Simulation summary

| Compound | System | Theory | Remark | Midgap formation energy [eV] | Lowest-formation-energy charge state at midgap [e] | Defect formation energy ΔHD,q (q = +2, EF = EV) [eV] |
|---|---|---|---|---|---|---|
| trigonal Te | Znᵢ, μi = μi(pure element) for every species | HSE | an unsure finite-size correction; a lower state may be missing; not checked against measurements | 0.60 | 2 | -0.01 |